First-principles data

Task: estimate the r2SCAN0 result for Ca7Mg24ZnO32 (Fmmm).
Answer: crystal density 3.69 g/cm3 and ΔE vs. competing phases 97 meV per atom

Task: estimate the DFT-r2SCAN result for Li2CdGeO4 (Pmn21).
Answer: crystal density 4.68 g/cm3, ΔE vs. competing phases -17 meV per atom and cohesion energy 4.35 eV/atom

Q: What does DFT-r2SCAN give for Y$_{4}$SiSe$_{3}$ (I4/mmm)?
A: The crystal density is 5.30 g/cm3, the ΔE vs. competing phases is -2 meV per atom, the cohesion energy is 5.43 eV/atom and the DOS at E$_{F}$ is 0.34 per eV per atom.

Q: What does r2SCAN+rVV10 give for Ca$_{2}$CdSb$_{2}$ (Pnma)?
A: The crystal density is 4.95 g/cm3, the ΔE vs. competing phases is -36 meV per atom and the cohesion energy is 3.23 eV/atom.